Calculated properties

crystal  symmetry  case  functional  remark  incompressibility [GPa]  experimental value
Pt3Ni5Si8  Cm  -  PET-OMat-S (machine-learned potential)  -  169  -
Zn5HgS3Te3  P3m1  -  Stillinger-Weber (force field)  -  85  -
YSc6InN8  C2/m  -  PET-MAD-S 1.6 (machine-learned potential)  -  182  -
SiSn  Pmma  -  LDA  -  63  -
NaLaHf2O6  P4/mmm  at a pressure of 12 GPa  revPBE+U  -  205  -
In2PAs  P-4m2  -  LDA  -  60  -
Zn2Mn3O5  I4/mmm  -  MACE-MPA-0 (machine-learned potential)  -  165  -
Al2AsBi  P-4m2  -  PBE  -  47  -
ErReNi4  F-43m  -  PET-OMat-S (machine-learned potential)  -  161  -
4H-SnS2  P63mc  -  LDA  -  42  SnS2 (P-3m1): bulk modulus = 27.9 GPa
HfZr2N3  Cmmm  -  PET-OMat-S (machine-learned potential)  -  244  -
rock-salt InN  Fm-3m  -  PBEsol  -  179  bulk modulus = 170 GPa (rocksalt)
21R-silicon carbide  R3m  -  non-SCC DFTB (tight binding)  -  198  SiC (cubic, F-43m): bulk modulus = 225 GPa
Pt  Fm-3m  -  PBE  doubtful  253  bulk modulus = 278.3 GPa (298 K, isothermal)
MnFePt2  I-4m2  -  PET-OMat-S (machine-learned potential)  not the ground state  298  -
SrPbSn2O6  Amm2  -  MACE-MPA-0 (machine-learned potential)  -  123  -
TaMoN2  P-3m1  -  PET-OMAD-S (machine-learned potential)  -  337  -
AlB2N2P  P3m1  -  PET-OMAD-S (machine-learned potential)  -  208  -
AlGaP2S8  C2  -  MACE-MPA-0+D3(BJ) (machine-learned potential)  -  33  -
In5P2As3  Imm2  -  PET-MAD-S 1.6 (machine-learned potential)  -  59  -
LiLaIn6  P4/mmm  -  PBEsol  -  50  -
La2FeAlO6  P4/mmm  -  CHGNet 0.3.0 (machine-learned potential)  -  173  -
Cd4Zn3S7  Imm2  -  PET-OMAD-S+D3(BJ) (machine-learned potential)  -  70  -
Li2Al4PtNi  R-3m  -  PET-OMat-S (machine-learned potential)  -  112  -